DFT results

Within transition-state theory on r2SCAN+rVV10, MoOF4 adsorbed on a full inhibitor layer of aniline (bound by aniline → C6H6N* + ½ H2; 4.5 per nm²) on clean (100)-oriented TiN surface (surface cell area 1.78 nm²) (remark: not checked against measurements; the adsorbed precursor is ionized, so this holds only at about one per cell; with estimated vibrations) is found to have an Arrhenius desorption activation energy of the intact molecule at 400 °C of 0.74 eV, a log10(ν_des / s⁻¹) for desorption of the intact molecule at 400 °C of 15.9, a log10 of the rate coefficient for molecular desorption in s⁻¹ at 250 °C of 8.8, a log10 of the rate coefficient for molecular desorption in s⁻¹ at 400 °C of 10.4 and a log10 of the rate coefficient for molecular desorption in s⁻¹ at 550 °C of 11.4. Within transition-state theory on optB88-vdW//r2SCAN+rVV10, tricarbonyl(trimethylenemethane)ruthenium adsorbed on a full inhibitor layer of acetic acid (bound by AcOH + NH2* → C2H3O2* + NH3; 4.3 per nm²), less one molecule per cell, on NH2/NH-terminated amorphous Si3N4 (4.3 NH2/nm², 4.3 NH/nm²) (surface cell area 1.16 nm²) (remark: not checked against measurements; one patch of a glass that a learned potential made; the slab has a lower form; with estimated vibrations) is found to have an Arrhenius desorption activation energy of the intact molecule at 250 °C of 0.72 eV, a log10 of the rate coefficient for molecular desorption in s⁻¹ at 150 °C of 8.9, a log10 of the rate coefficient for molecular desorption in s⁻¹ at 250 °C of 10.6 and a log10 of the rate coefficient for molecular desorption in s⁻¹ at 350 °C of 11.7. MoOCl4 adsorbed on a full inhibitor layer of trimethoxy(propyl)silane (bound by Si(nPr)(OMe)3 + H* → SiC5H13O2* + CH4O; 2.8 per nm²), less one molecule per cell, on amorphous SiO2 with 4.1 OH per nm² (1.45 nm² cell) was studied in transition-state theory on HSE06-D3(BJ)//r2SCAN+rVV10 (remark: not checked against measurements; one patch of a glass that a learned potential made; the slab has a lower form; with estimated vibrations), where its Arrhenius desorption activation energy of the intact molecule at 400 °C equals 0.95 eV, its log10 of the rate coefficient for molecular desorption in s⁻¹ at 250 °C equals 7.4, its log10 of the rate coefficient for molecular desorption in s⁻¹ at 400 °C equals 9.5 and its log10 of the rate coefficient for molecular desorption in s⁻¹ at 550 °C equals 10.8. Tetrakis(dimethylamido)hafnium adsorbed on a full inhibitor layer of benzotriazole (bound by benzotriazole → C6H5N3*; 2.0 per nm²) on W (110), bare (surface cell area 1.48 nm²) was studied in transition-state theory on rev-vdW-DF2//r2SCAN+rVV10 (remark: not checked against measurements; with estimated vibrations), where its Arrhenius desorption activation energy of the intact molecule at 250 °C equals 0.83 eV, its log10 of the rate coefficient for molecular desorption in s⁻¹ at 150 °C equals 9.2, its log10 of the rate coefficient for molecular desorption in s⁻¹ at 250 °C equals 11.1 and its log10 of the rate coefficient for molecular desorption in s⁻¹ at 350 °C equals 12.4. Bis(cyclopentadienyl)cobalt adsorbed on Ru (0001), bare (surface cell area 1.01 nm²) was studied in transition-state theory on optB88-vdW//r2SCAN+rVV10 (remark: not checked against measurements), where its Arrhenius desorption activation energy of the intact molecule at 250 °C equals 1.52 eV, its log10 of the rate coefficient for molecular desorption in s⁻¹ at 150 °C equals -1.2, its log10 of the rate coefficient for molecular desorption in s⁻¹ at 250 °C equals 2.3, its log10 of the rate coefficient for molecular desorption in s⁻¹ at 350 °C equals 4.6 and its log10 of the rate coefficient for molecular desorption in s⁻¹ at 450 °C equals 6.2. (cyclopentadienyl)tris(dimethylamido)hafnium adsorbed on a full inhibitor layer of methanesulfonic acid (bound by MeSO3H + OH* → CH3SO3* + H2O; 4.2 per nm²) on amorphous HfO2 with 6.7×10¹⁴ OH/cm² (surface cell area 1.19 nm²) was studied in transition-state theory on optB88-vdW//r2SCAN+rVV10 (remark: not checked against measurements; one patch of a glass that a learned potential made; with estimated vibrations), where its Arrhenius desorption activation energy of the intact molecule at 250 °C equals 0.88 eV, its log10 of the rate coefficient for molecular desorption in s⁻¹ at 150 °C equals 8.6, its log10 of the rate coefficient for molecular desorption in s⁻¹ at 250 °C equals 10.6 and its log10 of the rate coefficient for molecular desorption in s⁻¹ at 350 °C equals 12.0. (1-ethyl-1,4-cyclohexadiene)(ethylbenzene)ruthenium adsorbed on amorphous Al2O3 with 7.2×10¹⁴ OH/cm² (surface cell area 1.11 nm²) was studied in transition-state theory on rev-vdW-DF2//r2SCAN+rVV10 (remark: not checked against measurements; one patch of a glass that a learned potential made; the slab has a lower form), where its Arrhenius desorption activation energy of the intact molecule at 250 °C equals 0.94 eV, its log10 of the rate coefficient for molecular desorption in s⁻¹ at 150 °C equals 7.4, its log10 of the rate coefficient for molecular desorption in s⁻¹ at 250 °C equals 9.6, its log10 of the rate coefficient for molecular desorption in s⁻¹ at 350 °C equals 11.0 and its log10 of the rate coefficient for molecular desorption in s⁻¹ at 450 °C equals 12.0. Within transition-state theory on optB88-vdW//r2SCAN+rVV10, tricarbonyl(trimethylenemethane)ruthenium adsorbed on a full inhibitor layer of 3-hexyne (bound by hexyne → C6H9* + ½ H2; 3.3 per nm²), less one molecule per cell, on Mo (110), bare (surface cell area 1.54 nm²) (remark: not checked against measurements; with estimated vibrations) is found to have an Arrhenius desorption activation energy of the intact molecule at 250 °C of 1.48 eV, a log10 of the rate coefficient for molecular desorption in s⁻¹ at 150 °C of 2.4, a log10 of the rate coefficient for molecular desorption in s⁻¹ at 250 °C of 5.8 and a log10 of the rate coefficient for molecular desorption in s⁻¹ at 350 °C of 8.0.